DFT results

Calculations on C2 Hf2 N1 Nb1 (P3m1, No. 156) with GGA-PBE yield a DOS near EF (about ±0.2 eV) of 0.268 states/eV per atom, an unscreened plasma energy averaged over polarisation directions of 4.578 eV, a Drude plasma frequency for light polarized in the basal plane of 4.972 eV, a bare c-axis plasma frequency ωp,c of 3.663 eV, a ρ0λ averaged over transport directions of 14.89 10⁻¹⁶ Ω m² and a ρλ perpendicular to the c-axis of 12.86 10⁻¹⁶ Ω m².
Experiment gives unstrained N1 Zr1 (fcc, Fm-3m) a Young's modulus of 510 GPa. Experiment gives unstrained N1 Zr1 (rock salt, Fm-3m) a shear modulus of 153 GPa (average shear modulus). With r²SCAN, we obtain for N1 Zr1 (Fm-3m, No. 225) (lattice parameters set to TiN values) a DOS near EF (about ±0.2 eV) of 0.249 states/eV per atom, a Fermi velocity averaged over the Fermi surface of 12.57 10⁵ m/s, a Voigt–Reuss–Hill shear modulus of 254.6 GPa, a VRH Young's modulus of 675.6 GPa, a stiffness matrix element C11 of 1449 GPa and a stiffness matrix element C12 of 249.4 GPa.